Calculated properties

At the PBEsol level, the (001) surface of Ba2BiSb2 [Immm] (15.0 Å film) shows a surface energy of 0.7 J/m². At the Stillinger-Weber (force field) level, CdHgTe2 [Cm] shows a bulk modulus of 42 GPa. According to PET-OMat-S (machine-learned potential), monoclinic Pt3IrSi4 [Cm, monoclinic] has a formation energy of -0.7 eV per atom. According to vdW-DF-cx, a two-dimensional crystal of monoclinic SnPtS4 [P2/m, monoclinic] (layer count 2) has an ionization potential of 6.1 eV. According to PBE, the (010) surface plane of monoclinic Nb2Se3 [P21/m, monoclinic] (6.9 Å thick film) has a density of states within about 0.2 eV of the Fermi level of 0.456 states/eV per atom. According to PBE+D3(BJ), a two-dimensional crystal of 3R-MoSe2 (1-layer-thick film) has an electron affinity of 3.7 eV. At the PBEsol level, orthorhombic CoWP [Pnma, orthorhombic] shows a lattice constant a of 5.730 Å, a lattice constant b of 3.711 Å, a lattice constant c of 6.677 Å, a density of 12.80 g/cm³, a mean distance to the nearest neighbour of 2.233 Å and a shortest distance between two atoms of 2.165 Å. At the HSE06@PBE level, a (010) slab of GaAl2As3 (~12 Å slab cut parallel to the {110} planes of the cubic parent structure) shows a calculated smallest direct gap of 2.110 eV.